First-principles data

TaHfPb2O6 [P4/mmm], ε_biax = +1% in the (001) plane, all other strains zero by DFT (PBEsol) -> avg. NN distance rNN 2.201 Å, minimum distance from O to its nearest neighbors 1.986 Å, longest center-to-vertex distance in the O coordination polyhedron 2.086 Å
WO2Cl [P4/mmm], ε_biax = -0.8% in the (001) plane by DFT (LDA) -> ρ 6.323 g/cm3, avg. NN distance rNN 1.991 Å
Ba2TiPbO6 [Amm2], -1.5% uniaxial strain along [100] by DFT (PBEsol) (remark: doubtful) -> mh* (harmonic average over directions) 1.288 m₀
GaAlAsP [Pm], -3% uniaxial strain along [010] by GFN1-xTB (tight binding) -> volume 21.9 Å³/atom
hcp Hf [P63/mmc] by PBEsol+SOC -> near-Fermi-level density of states (DOS, window half-width ≈ 0.2 eV) 0.809 states/eV per atom
1T-SnSe2 [P-3m1], +1.2% biaxial strain in the (0001) plane by revPBE+D3(BJ) -> lowest Γ-point phonon frequency excluding acoustic modes (imaginary reported as negative) 133.8 1/cm
CuAu2 [P6_3/mmc] by EAM (force field) -> volume 15.3 Å³/atom
SnGePb3 [R3m] by DFT (PBEsol) -> enthalpy of formation 0.26 eV/atom
gallium sesquisulfide (Ga2S3) [R-3c], ε_biax = +1.2% in the (0001) plane by DFT (PBE) -> E_strained − E_unstrained 2.745 meV per atom, mean biaxial stress (tension positive) 2.103 GPa
Pb2ZrGeO6 [Pmm2] by PBE+D3(BJ) -> volume 13.8 Å³/atom
Ag2S [Cmcm], +3% uniaxial strain along [100] by DFT (PBEsol) -> a 4.791 Å, b-axis lattice constant 6.779 Å, unit cell dimension c 7.066 Å, ρ 7.173 g/cm3, avg. NN distance rNN 2.431 Å, minimum distance from Ag to its nearest neighbors 2.392 Å [experiment: unstrained Ag2S (α, monoclinic, P21/c): density = 7.23 g/cm³]
GaInPSb [Pmm2], ε_biax = -1.6% in the (010) plane by DFT (PBEsol) -> lowest Γ-point phonon frequency excluding acoustic modes (imaginary reported as negative) 41.79 1/cm
VBiC2 [P6_3mc], ε_biax = +2.4% in the (0001) plane, all other strains zero by SevenNet-0+D3(BJ) (machine-learned potential) (remark: doubtful: it relaxed to a cell whose proportions differ from the given one's by over 8%; without LO-TO splitting) -> highest optical phonon frequency at Γ 777 1/cm
CuCoGeSi [Pmc2_1], uniaxial strain ε = -1.2% along [010] by DFT (PBEsol) -> volume 12.9 Å³/atom
SnMgO2 [P4mm] by rev-vdW-DF2 -> a 3.868 Å, unit cell dimension c 4.800 Å, ρ 4.045 g/cm3, avg. NN distance rNN 2.056 Å
MoCaBa2O6 [Fm-3m], ε_biax = +1.5% in the (001) plane by DFT (PBE) -> E_strained − E_unstrained 4.498 meV per atom, mean biaxial stress (tension positive) 3.336 GPa
Ge5Si [Imm2], +1.5% biaxial strain in the (001) plane by DFT (r2SCAN) -> a 4.043 Å, b-axis lattice constant 12.12 Å, unit cell dimension c 5.568 Å, ρ 4.762 g/cm3, avg. NN distance rNN 2.435 Å, minimum distance from Si to its nearest neighbors 2.416 Å
CuInO [P4_322], at 6 gigapascals by DFT (LDA) -> theoretical band-gap energy 0.00 eV
Nb2Ta3Hf2C7 [I4mm], ε_biax = +2% in the (001) plane by DFT (PBEsol) -> volume 11.7 Å³/atom
Tl2Pb3O5F2 [I4/mmm] by DFT (PBEsol) -> volume 16.7 Å³/atom
NiIrAs [P4/nmm] by DFT (PBEsol) (remark: doubtful) -> near-Fermi-level density of states (DOS, window half-width ≈ 0.2 eV) 0.138 states/eV per atom
HfWCN [R3m] by SCAN -> theoretical band-gap energy 0.00 eV
ZnSnO2 [P4mm] by r²SCAN+D3(BJ) (remark: doubtful: it includes the strain energy of another functional's geometry) -> enthalpy of formation -1.24 eV/atom
ZnSiN2 [P3m1] by DFT (PBE) (remark: without LO-TO splitting) -> highest optical phonon frequency at Γ 989 1/cm